First-principles data

## RuWGe₂ [No. 225]
HSE results
density of states within about 0.2 eV of the Fermi energy: 0.975 states/eV per atom
average electron speed at the Fermi level: 4.170 10⁵ m/s

## ZnSc₂N(110) surface [No. 63], 9.3 Å thick film
HSE results
density of states within about 0.2 eV of the Fermi energy: 0.504 states/eV per atom

## Ru₂HfSi₂ [No. 139]
r2SCAN-L results
density of states within about 0.2 eV of the Fermi energy: 0.325 states/eV per atom

## Hf3C2O [C2/m], (100) surface, 4.9 Å film
r²SCAN results
density of states within about 0.2 eV of the Fermi energy: 0.483 states/eV per atom

## VMoC₂, (101̄0) surface slab, t ≈ 10 Å, outermost C atoms replaced with Si
GGA-PBEsol results
density of states within about 0.2 eV of the Fermi energy: 0.873 states/eV per atom

## Bi₃Au₃Ba(0001) surface [No. 176], 4.8 Å thick film
GGA-PBEsol results
remark: doubtful
density of states within about 0.2 eV of the Fermi energy: 0.505 states/eV per atom

## ThCuAsO [P4/nmm]
LDA results
density of states within about 0.2 eV of the Fermi energy: 0.055 states/eV per atom

## In₅NiRh₄(110) surface [No. 123], 4.4 Å thick film
r²SCAN results
density of states within about 0.2 eV of the Fermi energy: 0.584 states/eV per atom

## InRh₂Ba(101̄0) surface [No. 166], 4.0 Å thick film
LDA results
density of states within about 0.2 eV of the Fermi energy: 0.655 states/eV per atom

## Sn₄Pd₂Ir(112̄0) surface [No. 166], 10.5 Å thick film
r2SCAN+SOC results
density of states within about 0.2 eV of the Fermi energy: 0.436 states/eV per atom

## Sc₅SiS₄(110) surface [No. 87], 17.5 Å thick film
r²SCAN results
density of states within about 0.2 eV of the Fermi energy: 0.444 states/eV per atom

## AlB₂(101̄1) surface [No. 191], 6.1 Å thick film
r²SCAN results
density of states within about 0.2 eV of the Fermi energy: 0.270 states/eV per atom

## Al₄FeLa(001) surface [No. 51], 13.8 Å thick film
GGA-PBEsol results
density of states within about 0.2 eV of the Fermi energy: 0.683 states/eV per atom

## Sc₅GeTe₅(100) surface [No. 12], 12.1 Å thick film
HISS results
density of states within about 0.2 eV of the Fermi energy: 0.303 states/eV per atom

## Ta3Nb4 [I4/mmm], (110) surface, 4.6 Å film
r²SCAN results
remark: doubtful
density of states within about 0.2 eV of the Fermi energy: 1.329 states/eV per atom

## Zn₄Pt₅Mg [No. 123]
GGA-PBEsol results
density of states within about 0.2 eV of the Fermi energy: 0.215 states/eV per atom
Hill-averaged shear modulus G_H: 71.29 GPa
Young's modulus (Voigt–Reuss–Hill average): 189.8 GPa
second-order elastic constant C11: 313.6 GPa
second-order elastic constant C12: 95.76 GPa
second-order elastic constant C13: 162.2 GPa